Calculated properties

In2Ga3P2Sb3 (Cm), (010) surface, 4.2 Å film by HISS+SOC → ionisation energy 5.64 eV